DFT results

Within HSE, NbRh (Pmma) is found to have a D(E) averaged from about 0.4 eV below to about 0.4 eV above E_F of 0.711 states/eV per atom. The (11-20) face of InAl3As3Sb (#156) (10.4 Å slab) was studied in HSE, where its conduction band minimum below the vacuum level equals 3.7 eV. Within HSE, the (10-10) face of Hf6PdGa2 (#189) (13.5 Å slab) is found to have a D(E) averaged from about 0.2 eV below to about 0.2 eV above E_F of 0.646 states/eV per atom. The (10-10) face of Pd6Ge2As (#189) (5.9 Å slab) was studied in rMS-RPBEl, where its computed band gap equals 0.0 eV. Tl substituting for In (3-fold site) in Ba2AgIn2 (C2/m) (1 in 12) was studied in GGA-PBEsol, where its substitution energy equals 0.1 eV. A (11-20) film of IrCu3Al6 (about 8 Å thick) was studied in r²SCAN, where its work function equals 4.7 eV. A neutral Ni vacancy (site 5 of 7) in CoNi7Ge4 (Pm) (24-atom cell) was studied in r²SCAN, where its D(E) averaged from about 0.4 eV below to about 0.4 eV above E_F equals 0.472 states/eV per atom. The (010) face of Mn3Ru2CoAs3 (#38) (16.5 Å slab) was studied in r²SCAN, where its work function equals 4.2 eV. Sb substituting for Sn (next to 1 Pt and 1 Sn) in Sr3PtSn3 (#2) (sublattice concentration 1/12) was studied in GGA-PBEsol, where its substitution energy equals -0.5 eV. Na4NiTeO6 (P-1) was studied in r²SCAN, where its highest spin moment of any atom equals 1.666 μB. Within r²SCAN, the (001) surface of Mg3Zr4 (I4/mmm) (16.9 Å film) is found to have a mean nearest-neighbour distance of 3.079 Å, a film thickness (nucleus to nucleus) of 14.35 Å and a minimum nearest-neighbour distance of 3.079 Å. A neutral Ti vacancy (next to 2 C and 3 O) in Ti8C4O3 (C2/m) (30-atom cell, from the pure elements) was studied in HSE (remark: doubtful: it includes the strain energy of another functional's geometry), where its defect formation energy equals 2.8 eV. Within GW (G₀W₀@r2SCAN), a neutral vacancy on the S sublattice (site 2 of 5) in Ga8Se3S5 (#1) (supercell of 32 atoms) is found to have a computed largest eigenvalue gap in the neighborhood of the Fermi level of 1.156 eV and a computed HOMO-LUMO energy gap ΔE_HL of 1.156 eV. LaCo2AsN (#63) was studied in MACE-MPA-0 (machine-learned potential), where its mean atomic volume equals 14 Å^3/atom. Co substituting for Cu in Y3Cu4Si4 (C2/m) (1 in 12) was studied in r²SCAN (remark: doubtful), where its M_tot per cell equals 1.78 μB and its highest spin moment of any atom equals 1.566 μB. Within evGW0@r2SCAN, a neutral vacancy on the O sublattice (site 2 of 3) in barite (BaSO4) (supercell of 48 atoms) is found to have a computed largest eigenvalue gap in the neighborhood of the Fermi level of 8.173 eV and a computed HOMO-LUMO energy gap ΔE_HL of 8.173 eV. Within HSE, Rh6NiAl5 (Cmmm) is found to have a D(E) averaged from about 0.4 eV below to about 0.4 eV above E_F of 0.136 states/eV per atom, a degree of spin polarisation around E_F of -10.32 % and a highest spin moment of any atom of 1.413 μB. Within HSE, Se substituting for Al in monoclinic AlNbO4 (sublattice concentration 1/6) (remark: doubtful) is found to have a computed largest eigenvalue gap in the neighborhood of the Fermi level of 2.222 eV. Within BLYP, the (110) face of YbPdBi (#216) (4.7 Å slab) (remark: doubtful: it includes the strain energy of another functional's geometry) is found to have a surface energy per unit area of 0.4 J m⁻². Ge substituting for As (site 1 of 2) in Ba8AgAs5 (#82) (doped with 20% germanium) was studied in r²SCAN, where its M_tot per cell equals 1 μB. HfV2Ag2 (Cmcm) was studied in HSE, where its formation energy from the elements equals 0.1 eV/atom. A neutral vacancy on the Sn sublattice (5-fold site) in Sr2Cu4GaSn3 (#115) (supercell of 30 atoms) was studied in r²SCAN, where its D(E) averaged from about 0.4 eV below to about 0.4 eV above E_F equals 0.434 states/eV per atom. Within WC, Sr8Ag (#139) (remark: doubtful: it includes the strain energy of another functional's geometry) is found to have a formation energy from the elements of 0.0 eV/atom. Within HSE, IrRhCo2 (#119) (remark: doubtful: it includes the strain energy of another functional's geometry) is found to have a formation energy from the elements of -0.1 eV/atom. Within OFR2, Ag substituting for Pt (next to 8 Al, 1 Cu, 4 Ni and 1 Pt) in Pt2Ni3CuAl6 (#8) (sublattice concentration 1/6) (remark: doubtful: it includes the strain energy of another functional's geometry) is found to have a substitution energy of 2.2 eV. SrRh5P2 (Immm) was studied in PET-OMat-S (machine-learned potential), where its mean atomic volume equals 16 Å^3/atom. Within HSE12s, the (11-20) face of Mn4AuC2As (#187) (7.4 Å slab) is found to have a computed band gap of 0.0 eV. Within BEEF-vdW, the (11-20) face of Y4Ag2InGa (#166) (12.8 Å slab) (remark: doubtful: it includes the strain energy of another functional's geometry) is found to have a surface energy per unit area of 1.0 J m⁻². Within rVV10, a neutral vacancy on the Al sublattice (site 1 of 2) in UNi2Al3 (#65) (36-atom simulation cell, with respect to the elemental phases) (remark: doubtful: it includes the strain energy of another functional's geometry) is found to have a defect formation energy of 2.2 eV. Within HSE, the (110) surface of BiSO3F (P21/m) (7.6 Å film) is found to have a computed band gap of 4.6 eV. Within optPBE-vdW, the (10-10) surface of Hf2Ni4ZnIn (P-3m1) (3.6 Å film) is found to have a work function of 4.0 eV. Within GGA-PBEsol, a neutral Ti-on-Cr antisite (next to 3 C and 3 N) in Ti4Cr2C3N3 (P3m1) (48-atom cell, from the pure elements) is found to have a defect formation energy of -2.6 eV.